Simulation summary

## c-In2O3, N replacing O adjacent to Zn replacing In, charge +3, spin 1/2, on the In site with 6 O at a mean 2.19 Å, about C1 symmetry, nucleus: In with 6 O at 2.12 to 2.31 Å, 3.39 Å from the atom with the most spin
HSE06 results
remark: the isotropic part lacks core polarization
smallest-magnitude principal value of the ¹¹⁵In hyperfine tensor: 38.0 MHz
intermediate-magnitude principal value of the ¹¹⁵In hyperfine tensor: 38.4 MHz
largest-magnitude principal value of the ¹¹⁵In hyperfine tensor: 52.7 MHz